Calculated properties

Compound; System; Theory; Remark; ¹¹⁵In nuclear quadrupole coupling constant (C_Q) [MHz]
low-density non-crystalline InGaZnO4 (mass density 4.75 g/cm³); "In atom (bonded to 5 O; 3.74 Å from the defect) at interstitial H (charge -1; as H on metal; nearest metals Ga at 1.6 Å, Zn at 2.1 Å, Ga at 3.2 Å, Zn at 3.4 Å and In at 3.7 Å)"; HSE06 on r²SCAN geometries; "such values missed their lab check, which had only other elements; a learned potential made the glass; usually not the lowest form at this charge; the sign means little, as η is near 1"; 338